cubic AuNi₂Sn (Fm3̄m, No. 225)
functional: r2SCAN meta-GGA
bulk modulus B: 167 GPa

Mg₂Tm Laves phase
functional: r2SCAN meta-GGA
product of resistivity and electron mean free path along the least favourable axis: 16.9 ×10⁻¹⁶ Ω m²

V6CoSi (Pm-3)
functional: r2SCAN meta-GGA
mean net atomic charge of V from Bader analysis: 0.50 e
mean net atomic charge of Co from Bader analysis: -1.52 e
mean net atomic charge of Si from Bader analysis: -1.50 e

tetragonal BiPd₅Se (P4/mmm, No. 123)
functional: r2SCAN meta-GGA
electric field gradient Vzz at Bi: 1.94 ×10²¹ V/m²
Bi-site field-gradient asymmetry parameter: 0.00
magnitude of the Bi quadrupole coupling constant: 19.8 MHz
maximum bismuth nuclear quadrupole resonance (NQR) frequency: 3.30 MHz
electric field gradient Vzz at Se: 8.48 ×10²¹ V/m²
Se-site field-gradient asymmetry parameter: 0.00

ScW (P4/nmm)
functional: r2SCAN meta-GGA
real part ε1 of the complex permittivity for 633 nm light: -0.28
ε″(633 nm): 20

Na2[B(OH)4]Cl (P4/nmm)
functional: r2SCAN meta-GGA
electric field gradient Vzz at Na: 1.01 ×10²¹ V/m²
Na-site field-gradient asymmetry parameter: 0.40
magnitude of the Na quadrupole coupling constant: 2.53 MHz
maximum sodium nuclear quadrupole resonance (NQR) frequency: 1.30 MHz
electric field gradient Vzz at H: 4.09 ×10²¹ V/m²
H-site field-gradient asymmetry parameter: 0.08

hexagonal As₂CaRa (P6̄m2, No. 187)
functional: r2SCAN+rVV10
L* (CIELAB colour): 60
CIELAB a*: 1
CIELAB yellow-blue coordinate b*: 0.00
chroma C*: 1

tetragonal Au₂Sr₂Y (P4/mbm, No. 127)
functional: r2SCAN meta-GGA
Im ε_inter at ħω = 3 eV: 3.2
Im ε_inter at ħω = 5 eV: 5.7

Na2VO(P2O7) (P21/c)
functional: r2SCAN+U
effective mass of holes at 3° to the c-axis: 3.1 m₀
hole effective mass at 3° from the a* axis: 45 m₀

orthorhombic CuPd₆Zn₂ (Fmmm, No. 69)
functional: r2SCAN meta-GGA
electric field gradient Vzz at Cu: -1.18 ×10²¹ V/m²
Cu-site field-gradient asymmetry parameter: 0.08
magnitude of the Cu quadrupole coupling constant: 6.27 MHz
maximum copper nuclear quadrupole resonance (NQR) frequency: 3.14 MHz
electric field gradient Vzz at Zn: -0.78 ×10²¹ V/m²
Zn-site field-gradient asymmetry parameter: 0.22

orthorhombic Co₃K₂S₄ (Fmmm, No. 69)
functional: r2SCAN meta-GGA
C11: 90.2 GPa
C12: 39.2 GPa
C13: 10.4 GPa
C22: 93.7 GPa
C23: 13.0 GPa
C33: 31.7 GPa

monoclinic Cl₄CsIn₂K (P2/m, No. 10)
functional: r2SCAN+rVV10 shifted to the HSE06 gap
direct absorption onset at α = 1 μm⁻¹: 3.66 eV
theoretical onset–gap separation (E_onset − E_gap): 0.51 eV
direct absorption onset at α = 10 μm⁻¹: 4.30 eV
coefficient of direct absorption for 589 nm light: 0.00 per μm
limiting efficiency of a 0.5-micrometre-thick solar cell based on the direct absorption spectrum: 0.9 %

MnCoSi2 (P21)
functional: r2SCAN meta-GGA
orbital-resolved DOS at EF for Mn 3d (eV⁻¹ per Mn atom): 0.59
orbital-resolved DOS at EF for Co 3d (eV⁻¹ per Co atom): 0.44
orbital-resolved DOS at EF for Si 3p (eV⁻¹ per Si atom): 0.053

BaCrF4 (I4/mcm)
functional: r2SCAN+U
me* in the ab plane: 0.73 m₀
effective electron mass in the c direction: 0.74 m₀

Mn2NiSi (I-4m2)
functional: r2SCAN meta-GGA
unscreened free-electron (Drude) plasma energy: 2.92 eV
lowest of the three principal unscreened plasma energies: 2.77 eV
energy of the lowest-lying plasmon: 18.48 eV
solar absorptance of an opaque sample: 46 %
visible light transmittance of a 10 nm film: 22 %
hyperbolic window width: 0.00 eV

tetragonal Ag₅Au₄Pt (P4/mmm, No. 123)
functional: r2SCAN meta-GGA
first-neighbor distance r(Pt–Ag): 2.85 Å
nearest-neighbour Ag–Ag distance: 2.86 Å
nearest-neighbour Au–Au distance: 2.86 Å

orthorhombic AgS₄SnZr (Imma, No. 74)
functional: r2SCAN meta-GGA
first-neighbor distance r(Ag–S): 2.53 Å
first-neighbor distance r(Zr–S): 2.56 Å
first-neighbor distance r(Sn–S): 2.67 Å

trigonal Mn₂Na₁₄O₉ (P3̄, No. 147)
functional: r2SCAN+U shifted to the HSE06 gap
theoretical onset–gap separation (E_onset − E_gap): 0.04 eV
direct absorption onset at α = 10 μm⁻¹: 4.27 eV
coefficient of direct absorption for 589 nm light: 2.2 per μm
limiting efficiency of a 0.5-micrometre-thick solar cell based on the direct absorption spectrum: 21.5 %

monoclinic Fe₇Ga₃ (C2/m, No. 12)
functional: r2SCAN meta-GGA
formation energy: -0.1 eV/atom

La2NiHfS5 (Cmc21)
functional: r2SCAN meta-GGA
La 5d electron count per atom (filled states): 1.8
La 4f electron count per atom (filled states): 0.2
EF-referenced center of mass of the occupied La 4f partial DOS: -2.76 eV
Ni 3d electron count per atom (filled states): 8.8
EF-referenced center of mass of the occupied Ni 3d partial DOS: -1.61 eV
Hf 5d electron count per atom (filled states): 2.8

La8P3Te3S (R-3m)
functional: r2SCAN+rVV10
theoretical electronic band gap: 0.0 eV

tetragonal BaMn₂Sb₂ (I4/mmm, No. 139)
functional: r2SCAN+rVV10
n-type DOS effective mass: 0.63 m₀
conduction band effective density of states Nc at 300 K: 1.2e+19 per cm³
energy offset of the next same-spin conduction band: 0.02 eV
valence-band hole effective mass: 0.80 m₀
valence band DOS mass: 2.0 m₀
valence band effective density of states Nv at 300 K: 7.3e+19 per cm³

Sc4AlSnN2 (P-6m2)
functional: r2SCAN meta-GGA
modulus of rigidity (G): 82.6 GPa
Young's modulus (Y): 200 GPa
Poisson ratio: 0.21
density ρ: 4.44 g/cm3
bulk modulus −V(∂P/∂V): 115 GPa
universal anisotropy index (5G_V/GR + KV/KR − 6): 0.01

orthorhombic AlAu (Pnma, No. 62)
functional: r2SCAN meta-GGA
real part ε1 of the complex permittivity for 633 nm light: -9.6
ε″(633 nm): 24